Simulation summary

r2SCAN predicts that PdPt2Au in P4/mmm has a volumetric mass density of 18.31 g cm⁻³, an energy relative to the most stable decomposition products of 81 meV per atom, an E_coh per atom of 4.69 eV atom⁻¹ and a DOS at the Fermi level of 1.20 per eV per atom.